First-principles data

| Crystal | Space group | Method | Result |
|---|---|---|---|
| rhombohedral Sr2NaKBr6 | R3 | PBEsol | elastic constant C13 14.79 GPa; elastic constant C33 22.68 GPa; elastic constant C44 7.88 GPa; Poisson's ratio (Hill average) 0.353; longitudinal speed of sound in a polycrystal 2.824 km/s; transverse speed of sound in a polycrystal 1.347 km/s |
| rhombohedral TiHfZn2O6 | R3 | PBEsol | elastic constant C13 135.9 GPa; elastic constant C33 273.7 GPa; elastic constant C44 74.76 GPa; Poisson's ratio (Hill average) 0.327; longitudinal speed of sound in a polycrystal 6.580 km/s; transverse speed of sound in a polycrystal 3.336 km/s |
| trigonal ZrSrP2O8 | P-3 | HSE06 | elastic constant C13 27.84 GPa; elastic constant C33 83.83 GPa; elastic constant C44 43.28 GPa; Poisson's ratio (Hill average) 0.268; longitudinal speed of sound in a polycrystal 5.880 km/s; transverse speed of sound in a polycrystal 3.311 km/s |
| ScTlGeBr6 | P312 | PBEsol | elastic constant C13 12.68 GPa; elastic constant C33 14.33 GPa; elastic constant C44 7.84 GPa; Poisson's ratio (Hill average) 0.339; longitudinal speed of sound in a polycrystal 2.362 km/s; transverse speed of sound in a polycrystal 1.167 km/s |
| tetragonal CdZn2BeS4 | P-42m | PBEsol | elastic constant C13 62.76 GPa; elastic constant C33 102.4 GPa; elastic constant C44 43.98 GPa; Poisson's ratio (Hill average) 0.314; longitudinal speed of sound in a polycrystal 5.412 km/s; transverse speed of sound in a polycrystal 2.816 km/s |
| trigonal TiScMg | P3m1 | PBEsol | elastic constant C13 19.65 GPa; elastic constant C33 149.3 GPa; elastic constant C44 28.34 GPa; Drude plasma energy (mean over directions) 2.204 eV; Drude plasma energy (in the basal plane) 2.337 eV; Drude plasma energy (along c) 1.910 eV |
| rhombohedral ZnMg3STe3 | R3m | PBEsol | elastic constant C13 28.04 GPa; elastic constant C33 75.04 GPa; elastic constant C44 12.63 GPa; Poisson's ratio (Hill average) 0.339; longitudinal speed of sound in a polycrystal 4.003 km/s; transverse speed of sound in a polycrystal 1.978 km/s |
| trigonal AlGaInP3 | P3m1 | PBEsol | elastic constant C13 42.33 GPa; elastic constant C33 156.2 GPa; elastic constant C44 36.92 GPa; Poisson's ratio (Hill average) 0.272; Vickers hardness (empirical estimate) 6.333 GPa; longitudinal speed of sound in a polycrystal 5.899 km/s |
| Pd2PtAl | P4/mmm | SG4 | elastic constant C13 192.3 GPa; elastic constant C33 251.2 GPa; elastic constant C44 106.9 GPa; Poisson's ratio (Hill average) 0.353; longitudinal speed of sound in a polycrystal 4.884 km/s; transverse speed of sound in a polycrystal 2.330 km/s |
| ScInS2 | R-3m | HSE06 | elastic constant C13 28.70 GPa; elastic constant C33 106.7 GPa; elastic constant C44 22.30 GPa; Poisson's ratio (Hill average) 0.266; longitudinal speed of sound in a polycrystal 4.713 km/s; transverse speed of sound in a polycrystal 2.660 km/s |
| IrRh | P-6m2 | PBEsol | elastic constant C13 227.8 GPa; elastic constant C33 584.9 GPa; elastic constant C44 98.42 GPa; Poisson's ratio (Hill average) 0.318; longitudinal speed of sound in a polycrystal 5.473 km/s; transverse speed of sound in a polycrystal 2.826 km/s |
| trigonal RhSrO6I | P312 | PBEsol | elastic constant C13 57.96 GPa; elastic constant C33 110.3 GPa; elastic constant C44 42.17 GPa; Poisson's ratio (Hill average) 0.304; longitudinal speed of sound in a polycrystal 5.466 km/s; transverse speed of sound in a polycrystal 2.898 km/s |
| Sc2InSe | R3m | PBEsol | elastic constant C13 55.23 GPa; elastic constant C33 132.6 GPa; elastic constant C44 50.96 GPa; Drude plasma energy (mean over directions) 3.269 eV; Drude plasma energy (in the basal plane) 3.551 eV; Drude plasma energy (along c) 2.615 eV |
| In3AsO4 | P63 | PBEsol | elastic constant C13 11.22 GPa; elastic constant C33 43.97 GPa; elastic constant C44 17.02 GPa; Poisson's ratio (Hill average) 0.178; longitudinal speed of sound in a polycrystal 2.419 km/s; transverse speed of sound in a polycrystal 1.514 km/s |
| tetragonal Mo2WNb | P4/mmm | PBEsol | elastic constant C13 162.6 GPa; elastic constant C33 476.0 GPa; elastic constant C44 100.1 GPa; Drude plasma energy (mean over directions) 7.824 eV; Drude plasma energy (in the basal plane) 7.840 eV; Drude plasma energy (along c) 7.792 eV |
| tetragonal Al4C2SSe | I-4 | PBEsol | elastic constant C13 86.89 GPa; elastic constant C33 157.7 GPa; elastic constant C44 90.26 GPa; Poisson's ratio (Hill average) 0.260; longitudinal speed of sound in a polycrystal 7.832 km/s; transverse speed of sound in a polycrystal 4.460 km/s |
| tetragonal SnSc2Mg | P4/mmm | PBEsol | elastic constant C13 55.65 GPa; elastic constant C33 96.84 GPa; elastic constant C44 61.80 GPa; Drude plasma energy (mean over directions) 3.547 eV; Drude plasma energy (in the basal plane) 3.784 eV; Drude plasma energy (along c) 3.017 eV |
| tetragonal GaInZr2 | P4/mmm | HISS | elastic constant C13 69.74 GPa; elastic constant C33 189.1 GPa; elastic constant C44 89.92 GPa; Poisson's ratio (Hill average) 0.260; longitudinal speed of sound in a polycrystal 5.093 km/s; transverse speed of sound in a polycrystal 2.902 km/s |
| tetragonal InKH2F4 | I422 | vdW-DF2 | elastic constant C13 20.44 GPa; elastic constant C33 53.37 GPa; elastic constant C44 7.42 GPa; Poisson's ratio (Hill average) 0.342; longitudinal speed of sound in a polycrystal 3.809 km/s; transverse speed of sound in a polycrystal 1.868 km/s |
| trigonal Cd2MgSTe2 | P3m1 | N12 | elastic constant C13 27.69 GPa; elastic constant C33 75.62 GPa; elastic constant C44 13.24 GPa; Poisson's ratio (Hill average) 0.334; longitudinal speed of sound in a polycrystal 3.592 km/s; transverse speed of sound in a polycrystal 1.792 km/s |
| tetragonal GaNi2Ti | P4/mmm | PBEsol | elastic constant C13 141.3 GPa; elastic constant C33 239.0 GPa; elastic constant C44 69.06 GPa; Drude plasma energy (mean over directions) 3.936 eV; Drude plasma energy (in the basal plane) 4.128 eV; Drude plasma energy (along c) 3.522 eV |
| tetragonal CuPtSc | I4mm | PBEsol | elastic constant C13 111.9 GPa; elastic constant C33 253.5 GPa; elastic constant C44 54.65 GPa; Drude plasma energy (mean over directions) 4.458 eV; Drude plasma energy (in the basal plane) 4.368 eV; Drude plasma energy (along c) 4.632 eV |
| trigonal KRbSeS | P3m1 | PBEsol | elastic constant C13 8.00 GPa; elastic constant C33 22.47 GPa; elastic constant C44 10.03 GPa; Poisson's ratio (Hill average) 0.266; longitudinal speed of sound in a polycrystal 3.179 km/s; transverse speed of sound in a polycrystal 1.794 km/s |
| rhombohedral MgCd3S2Se2 | R3m | PBEsol | elastic constant C13 38.87 GPa; elastic constant C33 87.12 GPa; elastic constant C44 14.06 GPa; Poisson's ratio (Hill average) 0.365; longitudinal speed of sound in a polycrystal 4.051 km/s; transverse speed of sound in a polycrystal 1.869 km/s |